DFT results

| crystal | space group | case | method | remark | surface energy [J m⁻²] |
|---|---|---|---|---|---|
| yttrium iridium gallium silicide (YIr2GaSi) | P4/nmm | (100) face, 4.1 Å thin film | HSE12s | doubtful: it includes the strain energy of another functional's geometry | 1.75 |
| thallium zirconium fluoride (Tl2ZrF6) | P-3m1 | (10-10) face, 21.0 Å thin film | AM05 | - | 0.10 |
| InSbTe4 (010) | C2/m | 6.5 Å thin film | MACE-MPA-0 (machine-learned potential) | - | 0.23 |
| ZrAuIn | P-62m | (10-10) surface, 18.7 Å film | HSE06 hybrid DFT | doubtful: it includes the strain energy of another functional's geometry | 1.64 |
| Y5CuTe4 | I4/m | (110) surface, 6.7 Å film | r2SCAN+SOC | doubtful: it includes the strain energy of another functional's geometry | 0.59 |
| CaLa2O2 | I4/mmm | (101) surface, 12.0 Å film | SCAN+rVV10 | doubtful: it includes the strain energy of another functional's geometry | 0.70 |
| intermetallic Zr5AlPb2 (101) | I4/mcm | 12.3 Å thin film | HSE06 hybrid DFT | doubtful: it includes the strain energy of another functional's geometry | 1.62 |
| GaTaO4 | Pna21 | (010) surface, 13.9 Å film | GGA-PBEsol | - | 1.68 |
| intermetallic Mg7Pd2Ag (11-20) | P3m1 | 9.2 Å thin film | r2SCAN meta-GGA | - | 0.73 |
| intermetallic RhPd (10-11) | P-3m1 | 9.1 Å thin film | TM | doubtful: it includes the strain energy of another functional's geometry | 2.53 |
| intermetallic Ba2ZnAl2 (010) | Immm | 13.7 Å thin film | r2SCAN meta-GGA | doubtful: it includes the strain energy of another functional's geometry | 0.72 |
| intermetallic Pt2NiCu3 (001) | I41/amd | 16.5 Å thin film | HSE06 hybrid DFT | doubtful: it includes the strain energy of another functional's geometry | 1.74 |